DFT results

Ag1 C1 N1 O1 (P2<sub>1</sub>/m, monoclinic), point defect Ge<sub>Ag</sub>, 1 out of 8 by r²SCAN+rVV10 => substitution energy 1.39 eV